crystal, symmetry, theory, result
C16H12N2, P21/c, r²SCAN+rVV10, hole mass (along a) 2.8 m_e; hole mass (normal to the ab plane) 11 m_e; hole mass (along b) 36 m_e
Li2PbTeO6, R3, r²SCAN, hole mass (in the ab plane) 5.4 m_e; hole mass (along c) 3.9 m_e
Ca6Br5Cl7, Amm2, r²SCAN+rVV10, hole mass (along c) 1.8 m_e; hole mass (along b) 2.7 m_e; hole mass (along a) 3.2 m_e
KSr4(BO3)3, Ama2, r²SCAN, hole mass (along a) 5.0 m_e; hole mass (along c) 12 m_e; hole mass (along b) 30 m_e
Cu3TaTeS3, R3m, r²SCAN, hole mass (in the ab plane) 0.84 m_e; hole mass (along c) 0.72 m_e
manganese(II) fluoride, Pbcn, r²SCAN+U, hole mass (along c) 6.1 m_e; hole mass (along a) 13 m_e; hole mass (along b) 15 m_e
Cs2GeB4S9, C2, r²SCAN+rVV10, hole mass (at 19° from the normal to the ab plane) 1.5 m_e; hole mass (along b) 3.0 m_e; hole mass (at 19° from a) 4.8 m_e
C2H7BaO8P, P21/c, r²SCAN+rVV10, hole mass (at 23° from [101]) 3.0 m_e; hole mass (at 17° from [10−1]) 7.8 m_e
Cs4ICl3, Cmmm, r²SCAN+rVV10, hole mass (along c) 1.3 m_e; hole mass (along a) 14 m_e
AcBrClF, R3m, r²SCAN+rVV10, hole mass (in the ab plane) 2.7 m_e; hole mass (along c) 0.64 m_e
Rb3CeSm3S8, R-3m, r²SCAN+rVV10, hole mass (in the ab plane) 1.0 m_e; hole mass (along c) 6.0 m_e
BaSrMgP2, Cmc21, r²SCAN+rVV10, hole mass (along a) 0.40 m_e; hole mass (along b) 1.8 m_e; hole mass (along c) 2.0 m_e
RbTlO, C2/m, r²SCAN+rVV10, hole mass (at 15° from the normal to the bc plane) 0.99 m_e; hole mass (along b) 2.1 m_e; hole mass (at 15° from c) 3.6 m_e
C4H12F10N2Th2, P2_1/c, r²SCAN+rVV10, hole mass (at 2° from the normal to the bc plane) 2.5 m_e; hole mass (along b) 9.1 m_e; hole mass (at 2° from c) 18 m_e
nickel manganite, P1, r²SCAN+U, hole mass (at 10° from the normal to the ac plane) 1.9 m_e; hole mass (at 9° from a) 3.5 m_e; hole mass (at 7° from the normal to the ab plane) 16 m_e
Na3MnTi2Se6, P-1, r²SCAN, hole mass (at 9° from [01−1]) 2.2 m_e; hole mass (at 9° from [111]) 2.8 m_e; hole mass (at 25° from [1−1−1]) 6.0 m_e
CaVO2(PO4), P2_1/c, r²SCAN, hole mass (at 2° from [10−1]) 2.7 m_e; hole mass (at 22° from [101]) 6.0 m_e; hole mass (along b) 9.6 m_e
SnV3O8, Cm, r²SCAN+U, hole mass (along b) 4.7 m_e
K5OI2Br, Immm, r²SCAN+rVV10, hole mass (along a) 0.67 m_e
SrCoP2O7, P21/c, r²SCAN+U, hole mass (at 17° from a) 13 m_e; hole mass (at 17° from the normal to the ab plane) 39 m_e
sodium bisulfate, P2_1/c, r²SCAN, hole mass (at 3° from c) 8.7 m_e; hole mass (along b) 38 m_e
Na4PuO4, C2/m, r²SCAN, hole mass (at 17° from the normal to the ab plane) 7.4 m_e
KSc(C2O4)2·2H2O, P6_222, r²SCAN+rVV10, hole mass (in the ab plane) 10 m_e; hole mass (along c) 21 m_e
C10H32CuN2O14P4, P-1, r²SCAN+rVV10, hole mass (at 17° from [1−1−1]) 46 m_e
theta-alumina, -, r²SCAN, hole mass (at 36° from the normal to the bc plane) 2.5 m_e; hole mass (at 36° from c) 2.7 m_e; hole mass (along b) 6.2 m_e
Na2CoGa2O6, C2/m, r²SCAN+U, hole mass (along b) 1.4 m_e; hole mass (at 19° from the normal to the ab plane) 3.0 m_e; hole mass (at 19° from a) 13 m_e
RbBe2Br5, C2, r²SCAN+rVV10, hole mass (along b) 4.2 m_e; hole mass (at 23° from [101]) 7.0 m_e; hole mass (along [10−1]) 8.6 m_e
CaCdF4, P4/mmm, r²SCAN, hole mass (in the ab plane) 1.6 m_e; hole mass (along c) 8.8 m_e
SrPd(PO4)2, C2/c, r²SCAN, hole mass (along b) 2.1 m_e; hole mass (along c) 4.2 m_e
RaMgCr2O8, P-3m1, r²SCAN, hole mass (in the ab plane) 1.7 m_e
Zn2InVO6, C2/c, r²SCAN, hole mass (along b) 1.7 m_e; hole mass (at 3° from the normal to the bc plane) 6.3 m_e; hole mass (at 3° from c) 16 m_e
Tl2Dy2ZrSe6, C2/m, r²SCAN+rVV10, hole mass (normal to the ab plane) 0.22 m_e; hole mass (along b) 0.66 m_e; hole mass (along a) 0.94 m_e